According to DFT (r2SCAN), N on O's site near the interface of amorphous Al2O3 on amorphous InGa3Zn2O8 (2.5 Å into the amorphous InGa3Zn2O8 from interface 1) (remark: one site in one model; a metastable level in HSE06; the glass itself may hold the carrier; the same calculation in HSE06 missed its lab check) has a transition level above valence band of amorphous InGa3Zn2O8 (0/-1) of 0.79 eV.
At the optB88-vdW//rev-vdW-DF2 level, MoO2Cl adsorbed on Si-terminated Mo3Si(110) precovered with 11.8 O per nm² (1.35 nm² cell) (remark: the same calculation in rev-vdW-DF2 missed its lab check on clean surfaces; the surface itself rearranges; the layer rearranges into a higher form than its reference, and a lower one may exist; the layer has a lower arrangement that the search missed) shows an adsorption energy (negative if bound) of -3.81 eV.
At the LAK on r²SCAN geometries level, an O atom (bonded to 1 In, 1 Ga and 2 Zn at 1.86 to 2.25 Å) in amorphous In-Ga-Zn-O (In:Ga:Zn = 1:1:4) (defect-free, melt-quenched sample 5) (remark: such values missed their lab check; a learned potential made the glass; the sign means little, as η is near 1) shows a quadrupole coupling C_Q of ¹⁷O of 1.57 MHz.
At the r²SCAN with HSE06 band edges level, a nitrogen interstitial defect (N(i)) in WO3 [No. 14] (remark: a lower state may be missing; a charge may not be stable; the host's gap is unsure) shows a transition level above valence band (+3/+1) of 2.12 eV and a transition level below conduction band (+3/+1) of 0.99 eV.